Simulation summary

Q: What does HSE give for non-crystalline Al2O3–Ta2O5–SiO2 (31 mol% Al2O3, 27.8 mol% Ta2O5, 41.3 mol% SiO2) (remark: a learned potential made the glass)?
A: The computed electronic band gap taking tail states into account is 4.901 eV.

Task: estimate the r²SCAN+rVV10 result for non-crystalline ZrO2-doped HfO2 (15 mol% ZrO2) (remark: a learned potential made the glass).
Answer: Cahill-Pohl lower limit to the thermal conductivity at 300 K 0.95 W/(m·K), high-temperature limit of the Cahill-Pohl minimum thermal conductivity 1.1 W/(m·K), v_L 5.00 km s⁻¹ and transverse speed of sound 2.57 km s⁻¹

Task: estimate the r²SCAN with HSE06's shift result for non-crystalline Si36Te9Se55 (at.%) (remark: a learned potential made the glass).
Answer: refractive index n at λ = 1550 nm 2.230

Q: What does r²SCAN give for non-crystalline SiO2–Y2O3–Sc2O3 (74.2 mol% SiO2, 18.2 mol% Y2O3, 7.5 mol% Sc2O3) (remark: a learned potential made the glass)?
A: The formation energy E_f is -3.257 eV per atom.

Task: estimate the HSE result for an iron atom occupying a silicon site (Fe_Si) in non-crystalline Si0.4286N0.5714 (remark: this method missed its lab check in oxides; a learned potential made the glass; only 3 of 6 sites gave a value).
Answer: σ of the vertical level E − E_V over sites, q = 0 → -1 0.12 eV

Q: What does r²SCAN+rVV10 give for non-crystalline SiO2–MgO–Al2O3 (58.3 mol% SiO2, 37.5 mol% MgO, 4.2 mol% Al2O3) (remark: a learned potential made the glass)?
A: The site-averaged Al Born charge is 2.66 e, the site-averaged Mg Born charge is 2.03 e, the site-averaged O Born charge is -1.68 e and the site-averaged Si Born charge is 3.10 e.

Task: estimate the r²SCAN+rVV10 result for non-crystalline Si0.7Zr0.21B0.09O1.52N0.29 (remark: a learned potential made the glass).
Answer: phonon heat capacity C_v(100 K) in the harmonic approximation 0.222 J/g·K, phonon heat capacity C_v(150 K) in the harmonic approximation 0.351 J/g·K, phonon heat capacity C_v(200 K) in the harmonic approximation 0.460 J/g·K, phonon heat capacity C_v(250 K) in the harmonic approximation 0.551 J/g·K, phonon heat capacity C_v(300 K) in the harmonic approximation 0.627 J/g·K and phonon heat capacity C_v(400 K) in the harmonic approximation 0.742 J/g·K

Q: What does r²SCAN+rVV10 give for non-crystalline Ge20As45Se35 (at.%) (remark: a learned potential made the glass; its conductivities tend to be high)?
A: The Cahill-Pohl lower limit to the thermal conductivity at 300 K is 0.33 W/(m·K), the high-temperature limit of the Cahill-Pohl minimum thermal conductivity is 0.34 W/(m·K), the v_L is 2.60 km s⁻¹ and the transverse speed of sound is 1.42 km s⁻¹.